Computed values

## W3Re (P2/m), -1% biaxial strain in the (001) plane
WC results
average DOS within approximately ±0.2 eV of the Fermi level: 0.708 states/eV per atom
avg. Fermi velocity vF: 6.245 10⁵ m/s

## hexagonal MoTaN2 (No. 187)
MACE-MPA-0 (machine-learned potential) results
ΔHf: -0.7 eV atom⁻¹